| Compound | Symmetry | Theory | Resistivity at 300 K of a square wire 8 nm wide in r2SCAN [μΩ cm] |
|---|---|---|---|
| ZrCuSiAs | P4/nmm, tetragonal | DFT (r2SCAN) | 47.6 |
| LiLu₂Al | Fm3̄m, cubic | DFT (r2SCAN) | 82.4 |